DFT results

vdW-DF3-opt1 run on CaCu6Si2 (space group P4/mmm), Sb substituting for Si, 1 in 8 finished: density of states within about 0.4 eV of the Fermi level = 0.291 states/eV per atom
DFT (PBEsol) run on Zr₂CuTe₄ (space group Fd3̄m, #227) finished: density of states within about 0.4 eV of the Fermi level = 0.467 states/eV per atom
r2SCAN+SOC run on Mg2Ge (space group P4/nmm), Pb substituting for Mg (12-fold site), 1 in 16 finished: density of states within about 0.4 eV of the Fermi level = 0.239 states/eV per atom
DFT (r2SCAN) run on MnFeNi6 (space group P4/mmm), neutral Ni vacancy (next to 2 Fe, 2 Mn and 8 Ni), 32-atom cell finished: density of states within about 0.4 eV of the Fermi level = 0.550 states/eV per atom, spin polarisation near the Fermi level = -41.97 %, net spin moment of the cell = 41.84 μB, largest spin moment on one atom = 3.667 μB
HSEsol run on La₂Au₄Ga₃Si (space group P4̄m2, #115) finished: density of states within about 0.4 eV of the Fermi level = 0.405 states/eV per atom
WC run on Ba3MgAg2 (space group P4/mmm), neutral Ag-on-Mg antisite, 24-atom cell finished: density of states within about 0.4 eV of the Fermi level = 0.862 states/eV per atom
SG4 run on Zr₂VGe₆ (space group C222, #21) finished: density of states within about 0.4 eV of the Fermi level = 0.407 states/eV per atom
DFT (r2SCAN) run on Ba₂UCoO₆ (space group Fm3̄m, #225), Nb_U, 1/4 substitution (remark: doubtful) finished: density of states within about 0.4 eV of the Fermi level = 0.322 states/eV per atom, spin polarisation near the Fermi level = -89.34 %